Computed values

Within PET-OMAD-S (machine-learned potential), the point defect S_Br in ZrIBr2 [No. 63] (substitution level 1/16) (remark: doubtful: it includes the strain energy of another functional's geometry) is found to have a substitutional energy of 0.14 eV.

Within PBEsol, the point defect Ga_Si (12-fold site) in Ti10Si7 [No. 162] (substitution level 1/14) is found to have a substitutional energy of 0.93 eV.

Within r2SCAN+SOC, the point defect Sn_Si in monoclinic Cu2SiS3 [No. 9] (substitution level 1/6) (remark: doubtful: it includes the strain energy of another functional's geometry) is found to have a substitutional energy of 0.96 eV.

Within LDA, the point defect Ge_Al (site 5 of 6) in Al3N2P [No. 8] (substitution level 1/36) (remark: doubtful: it includes the strain energy of another functional's geometry) is found to have a substitutional energy of 2.71 eV.

The point defect Mo_V in B-V2O5 (substitution level 1/12) was studied in PBEsol (remark: doubtful), where its substitutional energy equals 0.85 eV.

Within optPBE-vdW, the point defect Ga_Zn in Ba3Au2Zn2P4 [No. 164] (substitution level 1/8) (remark: doubtful: it includes the strain energy of another functional's geometry) is found to have a substitutional energy of 0.41 eV.

Within HSE06, the point defect Ge_O (site 2 of 3) in theta-Al2O3 (substitution level 1/36) (remark: doubtful: it includes the strain energy of another functional's geometry) is found to have a substitutional energy of 12.43 eV.

The point defect Pt_Cu in Ca3Cu2 [No. 127] (substitution level 1/12) was studied in r2SCAN+SOC (remark: doubtful: it includes the strain energy of another functional's geometry), where its substitutional energy equals -2.13 eV.